Formula; Case; Functional; Remark; Result
dissociation of adsorbed MoBr3 into adsorbed MoBr2 and Br on Mo(111); -; r²SCAN+rVV10//rev-vdW-DF2; this method puts whole depositions too far uphill; ΔE_rxn (species adsorbed separately) -0.14 eV
gas-phase dissociative ionization e⁻ + n-C3F7OCF=CF2 → CF3CF2CFOCFCF2 + F⁺ + 2 e⁻; parent molecule: perfluoro(propyl vinyl ether); ωB97M-V//ωB97X-D3(BJ); -; thermodynamic threshold (T = 0 K) 22.62 eV
amorphous Si2N2O; one H2 molecule, at one cell's lowest site, centred 2.44 Å from the nearest atom of the undisturbed glass, closest contact H to O 2.21 Å, at rest; r²SCAN+rVV10; a learned potential made the glass; "net charge of the molecule from Bader analysis -0.01 e; separation of the bonded atoms in the molecule 0.748 Å; displacement of the most displaced atom of the amorphous host 0.12 Å; glass-network distortion energy ΔE_dist 0.02 eV"
M-phase (P21/c) Hf0.5Zr0.5O2 (110) film with 8 layers of metal ions and vacuum on both sides; Hf and Zr in alternate planes, at -3% biaxial strain, bare; r²SCAN+rVV10; not checked against measurements; "mean bond length in cation plane 1 from the higher-E_vac surface 2.050 Å; mean bond length in cation plane 2 from the higher-E_vac surface 2.110 Å; mean bond length in cation plane 3 from the higher-E_vac surface 2.111 Å; mean bond length in cation plane 4 from the higher-E_vac surface 2.114 Å; mean bond length in cation plane 5 from the higher-E_vac surface 2.115 Å; mean bond length in cation plane 6 from the higher-E_vac surface 2.110 Å"
NH2/H-terminated AlN(10-10) (one NH2 per surface Al, one H per surface N); "reaction N-AlEt2* + H → N-AlEt(CH2CH2)* + H2 (hydrogen abstraction by a radical; following N-H* + AlEt3 → N-AlEt2* + C2H6; the grafted Al is bonded to one N and one NH2 of the surface), 0.93 nm² cell"; HSE06-D3(BJ)//r²SCAN+rVV10; "not checked against measurements; no other adsorption site was searched"; adsorption energy E_ads of the reactant (negative = exothermic) 0.06 eV
amorphous In-Zn-O with In:Zn = 1:3; "Zn atom (bonded to 4 O; 2.41 Å from the defect) at an O vacancy holding one H (charge -1; as H on metal; the missing O was bonded to 4 Zn; nearest metals Zn at 1.3 Å, Zn at 1.7 Å, Zn at 1.7 Å, Zn at 2.8 Å and In at 3.3 Å)"; LAK on r²SCAN geometries; "such values missed their lab check; a learned potential made the glass; it may ionize in a larger cell; metals trap two of the electrons, and in HSE06 such forms are almost never as stable as charge +1; includes a lasting rearrangement of the glass"; zinc-67 quadrupolar coupling C_Q 31.7 MHz
[In(C2H7O7P2)(H2O)4]2+ in water; "octahedral, singlet, ligand bound by 2 phosphoryl O, protonated at alcohol O and phosphoryl O ×3; ligand, in any protonation state: 1-hydroxyethane-1,1-diphosphonate"; B3LYP-D4/C-PCM with no outer waters; -; "O–H distance for the bond involving the most positive hydrogen atom 0.975 Å; zero-point vibrational energy (ZPVE) 575.0 kJ/mol; number of atoms directly bonded to the indium atom 6"
amorphous Ga-Zn-O with Ga:Zn = 2:1; "O atom (bonded to 3 Ga; 2.22 Å from the defect) at an O vacancy (charge 0; the missing O was bonded to 3 Ga; nearest metals Ga at 1.4 Å, Ga at 1.6 Å, Ga at 2.3 Å, Zn at 3.2 Å and Ga at 3.3 Å)"; HSE06 on r²SCAN geometries; "such values missed their lab check; a learned potential made the glass"; C_Q (e²qQ/h) of ¹⁷O 6.10 MHz
dissociation of adsorbed CH2CHCHCHO into adsorbed CH2CHCHCO and H on Ru(0001); -; optB88-vdW//rev-vdW-DF2; not checked against measurements; ΔE_rxn (species adsorbed separately) -0.27 eV
non-crystalline InGaZnO4 formed by cooling at 3 kelvin per picosecond; "O atom (bonded to 1 In, 1 Ga and 1 Zn; 3.27 Å from the defect) (the higher in coupling of 2 such) at an O vacancy (charge 0; the missing O was bonded to 1 In, 1 Ga and 2 Zn; nearest metals Zn at 1.4 Å, Zn at 1.7 Å, In at 2.3 Å, Ga at 2.7 Å and Ga at 3.1 Å)"; HSE06 on r²SCAN geometries; "such values missed their lab check; a learned potential made the glass; includes a lasting rearrangement of the glass"; C_Q (e²qQ/h) of ¹⁷O 4.15 MHz
gaseous IrF4⁺; cation of: iridium tetrafluoride; ωB97M-V//ωB97X-D3(BJ); a ground state's spin is unsure; ground-state multiplicity 3
GeS2 in non-crystalline form; one H2 molecule, at one cell's bottleneck, centred 2.27 Å from the nearest atom of the undisturbed glass, closest contact H to S 2.56 Å, at the transition state; r²SCAN+rVV10; "a learned potential made the glass; the top is approximate, as no saddle converged"; "highest harmonic frequency of the guest (host atoms fixed) 4350 cm⁻¹; guest harm. vib. freq. (2nd highest, glass fixed) 580 cm⁻¹; 3rd largest harmonic wavenumber of the guest species with the host immobilized 430 cm⁻¹; 4th highest harmonic normal-mode frequency of the gas species with the glass network fixed 310 cm⁻¹"
baddeleyite-type ZrO2 (P21/c) containing compensating V_O on 1.56% of the O sublattice and 6.25% La (cation basis) that fills in turn neighboring cation planes whose normal is the polar phase's b axis; stress-free, Zr30La2O63 cell; r²SCAN+rVV10; -; "beta angle of the monoclinic unit cell 98.4 degrees; cell volume per cation 35.50 Å³"
CoSi2(111) (bare, Si-Co-Si termination); "Si atom (in SiH3; bonded to 3 H, and to Co of the surface) of reacted SiH4 (split into SiH3 (on Co) and H (on Co and Si)), coverage 0.91 per nm²"; RPBE ΔSCF on r²SCAN+rVV10 geometries; "its lab check passed, but had no case like this; other products may be lower"; "E_B(Si 2p3/2) (E_F = 0, calibrated to one experimental line) 99.22 eV; Si 2p3/2 core-level shift with respect to the substrate line -0.27 eV"
non-crystalline In–Ga–Zn oxide with [In]:[Ga]:[Zn] = 1:3:2; "Ga atom (with a share of the trapped electrons; neighbours O at 1.90, 1.91 and 1.96 Å; nearest metal Zn at 2.43 Å; 1.75 Å from the defect) at an O vacancy holding one H (charge -1; as H on metal; the missing O was bonded to 2 Ga and 1 Zn; nearest metals Zn at 1.2 Å, Ga at 1.8 Å, Ga at 2.2 Å, Zn at 3.1 Å and Zn at 3.6 Å)"; r²SCAN ΔSCF; "not checked against measurements; a learned potential made the glass; metals trap two of the electrons, and in HSE06 such forms are almost never as stable as charge +1; includes a lasting rearrangement of the glass; without the cell's charged background, about 0.2 eV higher per unit of positive charge"; E_B(Ga 2p) − ⟨E_B(Ga 2p, defect-free film)⟩ -0.45 eV
reactant adduct in the vapor-phase protolysis step WCl6 + N2H4 → W(NH2NH)Cl5 + HCl; singlet; r²SCAN-D4//ωB97X-D3(BJ); not checked against measurements; relative enthalpy ΔH at 298 K (isolated reactants taken as zero) -21.0 kJ/mol
the gas-phase ion-pair formation e⁻ + Ru(allyl)I(CO) → RuI(CO)⁻ + allyl⁺ + e⁻; -; B2GP-PLYP-D3(BJ)//ωB97X-D3(BJ); not checked against measurements; thermodynamic threshold (T = 0 K) 8.89 eV
Si-H bond oxidation by HO2⁻ in water (Si cluster model Si(SiH3)F2-H); 3 further explicit waters, etchant at 1 mol/L, an alternative to the lowest path found, multistep oxidation; ωB97M-V/C-PCM//B3LYP-D4; "this method missed its lab check; rough, as a constrained structure stands in for a saddle; probably too high, as this functional overestimates saddles with a long O-O bond"; Gibbs free energy barrier at 25 °C (largest rise from the reactants or any preceding minimum) 77.4 kJ/mol
NF3 adsorbed on OH-terminated amorphous SiO2 (4.1 OH nm⁻²); coverage 0.69 per nm², intact; r²SCAN+rVV10; "this method missed its lab check; one small patch, and a learned potential made the glass; the surface is metastable, as it has a lower form; at best metastable, as a reacted form is lower in r2SCAN+rVV10"; adsorption energy, negative when adsorption is favourable -0.38 eV
non-crystalline In–Ga–Zn oxide with [In]:[Ga]:[Zn] = 2:2:1; "O atom (bonded to 4 In; 3.66 Å from the defect) at interstitial H (charge +1; as a hydroxyl; nearest metals Ga at 2.4 Å, In at 2.5 Å, Ga at 2.7 Å, Ga at 2.8 Å and In at 3.2 Å)"; r²SCAN; "such values missed their lab check; a learned potential made the glass; the sign means little, as η is near 1"; "C_Q (e²qQ/h) of ¹⁷O -1.96 MHz; asymmetry parameter of the nuclear quadrupole interaction 0.91"
free pair of neutral lithium and strontium atoms; lowest electronic state found, relative to the separate atoms; scalar-relativistic MP2; not checked against measurements; "interatomic potential energy U(r) at r = 0.8 Å 76.39 eV; interatomic potential energy U(r) at r = 0.9 Å 52.88 eV; interatomic potential energy U(r) at r = 1 Å 37.05 eV; interatomic potential energy U(r) at r = 1.1 Å 26.14 eV; interatomic potential energy U(r) at r = 1.2 Å 18.65 eV; interatomic potential energy U(r) at r = 1.8 Å 4.006 eV"
adsorbate-free Y2O3(111) (bixbyite); reaction Y* + Htfac(g) → Y(tfac)* + H* (on O) (tfac = trifluoroacetylacetonate) at a top Y atom (originally bonded to 5 O), 1.94 nm² cell; RPBE//r²SCAN+rVV10; "not checked against measurements; a state may be metastable"; reaction energy of the ligand's uptake -1.52 eV
gaseous BMe3(SMe2); -; PBE0-D3(BJ); -; "μ 4.07 D; orbital energy of the HOMO -7.43 eV; calculated E_LUMO − E_HOMO 7.07 eV; zero-point correction 505.2 kJ/mol; standard molar entropy at 298 K 425 J/(mol K); harmonic frequency of the mode with the highest IR intensity 3084 cm⁻¹"
the gas-phase dissociative ionization e⁻ + PH2Me → PHMe⁺ + H + 2 e⁻; -; B2GP-PLYP-D3(BJ)//ωB97X-D3(BJ); not checked against measurements; thermodynamic threshold (T = 0 K) 12.02 eV